DFT results

MACE-MPA-0 (machine-learned potential) run on ordered Sn0.5Ge0.5O (R-3m) finished: volume = 15 A^3/atom